Computed values

1. RuO$_{4}$(a) → RuO$_{3}$(a) + O(a) on the Ru(10$\bar{1}$5) surface with a preadsorbed oxygen density of 8.9 atoms/nm², slab area 1.35 × 10⁻¹⁴ cm² per cell: rev-vdW-DF2 (remark: this method missed its lab check on clean surfaces' barriers; the barrier may be too high, as the path starts above the reactants' lowest state; the layer rearranges into a higher form than its reference, and a lower one may exist; the search may have missed a lower arrangement of the layer; the saddle is mainly another motion than the bond's breaking) apparent activation energy relative to the gas-phase reactant -3.13 eV, E$_{TS}$(covered) − E$_{TS}$(clean), both relative to the gas phase 3.33 eV